DFT results

| Compound | System | Theory | Remark | Result |
|---|---|---|---|---|
| bare Ir(111) substrate | ordered monolayer of the carboxylic acid C5H10O2 (R-COOH → RCOO* + ½ H2, R = butyl), surface density 3.93 molecules per nm², 1 in each cell | rev-vdW-DF2 | not checked against measurements; a thicker slab probably binds a little more strongly | ΔE_rxn per molecule (vs uncoated surface + gas, negative if favourable) -1.05 eV; area-normalized reaction energy with respect to the uncoated substrate and the vapor (negative values favorable) -4.1 eV/nm² |
| pristine (110) surface of rutile SnO2 | ordered monolayer of the phosphonic acid C7H9O3P (R-PO(OH)2 → RPO3H* + H*, R = benzyl, H* on a surface anion), surface density 2.33 molecules per nm², 1 in each cell | r²SCAN+rVV10 on rev-vdW-DF2 geometries | not checked against measurements; sensitive to the slab's thickness; protons moved, so the layer isn't quite the equation's product | ΔE_rxn per molecule (vs uncoated surface + gas, negative if favourable) -4.56 eV |
| bare W(110) substrate | ordered monolayer of the phosphonic acid C6H2F5O3P (R-PO(OH)2 → RPO3H* + ½ H2, R = pentafluorophenyl), surface density 4.04 molecules per nm², 2 in each cell | optB88-vdW on rev-vdW-DF2 geometries | not checked against measurements | ΔE_rxn per molecule (vs uncoated surface + gas, negative if favourable) -3.40 eV |
| pristine (110) surface of rutile TiO2 | ordered monolayer of the thiol C11H24S (R-SH → RS* + H*, R = undecyl, H* on a surface anion), surface density 2.61 molecules per nm², 1 in each cell | rev-vdW-DF2 | not checked against measurements; sensitive to the slab's thickness | ΔE_rxn per molecule (vs uncoated surface + gas, negative if favourable) -1.69 eV; area-normalized reaction energy with respect to the uncoated substrate and the vapor (negative values favorable) -4.4 eV/nm² |